crystal; symmetry; case; functional; calculated smallest direct gap [eV]
Ga4AlP5; I-4m2; at 6 GPa; WC; 1.367
Sc2BiSbO8; Cmmm; -; DD-r2SCANH; 2.514